LDA run on tetragonal Rh2Si2Th in I4/mmm finished: density of states within about 0.4 eV of the Fermi energy = 0.549 states/eV per atom
r²SCAN run on PbSiGe2 in P1, neutral H interstitial, 32-atom cell (remark: doubtful) finished: density of states within about 0.4 eV of the Fermi energy = 0.135 states/eV per atom
LDA run on Li2AuGa in F-43m finished: density of states within about 0.4 eV of the Fermi energy = 0.284 states/eV per atom
r²SCAN run on cubic tantalum in Im-3m finished: density of states within about 0.4 eV of the Fermi energy = 1.260 states/eV per atom
r²SCAN run on rock-salt titanium nitride, substitutional Cl impurity at the N site, 1 out of 16 finished: density of states within about 0.4 eV of the Fermi energy = 0.409 states/eV per atom
GGA-PBEsol run on Li2CuO2 in Immm, neutral Cu vacancy, 25-atom cell (remark: doubtful) finished: density of states within about 0.4 eV of the Fermi energy = 0.279 states/eV per atom
r²SCAN run on SnSiGe2 in P63mc, Nb substituting for Sn, under +0.8% of biaxial strain in the (0001) plane (on the ordered crystal's own axes), 12.5% Nb finished: density of states within about 0.4 eV of the Fermi energy = 0.154 states/eV per atom
GGA-PBE run on tetragonal GdPdRuSi2 in I-4m2, neutral Si vacancy, 25 atoms per supercell finished: density of states within about 0.4 eV of the Fermi energy = 0.611 states/eV per atom, spin polarisation near the Fermi level = -16.14 %, total magnetization of the cell = 35.37 μ_B, highest spin moment of any atom = 6.975 μ_B
GGA-PBEsol run on orthorhombic InLaPtSi2 in Pmm2 finished: density of states within about 0.4 eV of the Fermi energy = 0.341 states/eV per atom
optB88-vdW run on Rh3IrO8 in C2/m, neutral Rh vacancy (site 2 of 2), 24-atom cell finished: density of states within about 0.4 eV of the Fermi energy = 0.675 states/eV per atom
GGA-PBEsol run on trigonal MoN3TaW in P3m1, substitutional Bi impurity at the Ta site, 1 out of 4 finished: density of states within about 0.4 eV of the Fermi energy = 0.470 states/eV per atom
GGA-PBE run on hexagonal MoNbSe4 in P-6m2, neutral Se vacancy (next to 3 Mo), 24 atoms per supercell finished: density of states within about 0.4 eV of the Fermi energy = 0.497 states/eV per atom